DFT results

crystal  space group  functional  theoretical energy band gap [eV]
AuLaO  P4/nmm, no. 129  r²SCAN  0.5